First-principles data

Formula  Space group  Case  Theory  Remark  Result
orthorhombic Cu₂ZnGeS₄  -  -  a calculation of effective masses (r2SCAN on HSE06+D3's structure, without spin-orbit coupling)  -  VB1–VB2 splitting at the VBM 0.22 eV
ScNi₂Si₂  I4/mmm, #139  -  DFT-r2SCAN  -  mean formation energy of a set of vacancies 1.78 eV
Sc2In  P63/mmc  -  DFT-r2SCAN  -  shear modulus G 42 GPa; Young modulus 106 GPa
PbTiTeO₆  P312, #149  -  DFT-r2SCAN  -  shear modulus G 45 GPa; Young modulus 117 GPa
Sc₅ZrN₆  C2/m, #12  -  DFT-r2SCAN  -  particle elongation (Gibbs–Wulff construction) 1; flatness of the Wulff construction 1; weighted surface energy of the Wulff shape 1.429 J/m2; formation energy ΔE_f for a 5 nm crystallite -2.028 eV atom⁻¹; equilibrium crystal shape (ECS) sphericity Ψ 0.81
TbSeBr  Pmmn, #59  (010) face  r2SCAN+rVV10  4f levels left out  ionisation potential from a semi-local functional 6.24 eV; E_vac − E_CBM (semilocal DFT) 3.56 eV
epsilon-Ag₂V₄O₁₁  -  -  r2SCAN+rVV10  -  bulk modulus B 92 GPa
Al₂VO₅  Cmcm, #63  double counting: following, kelvin: 600  PBEsol+DMFT at 600 K  -  share of the density of states projected onto magnetic ions at the poorer gap edge in dynamical mean-field theory (0 if there is no gap or a wide band sets it) 82 %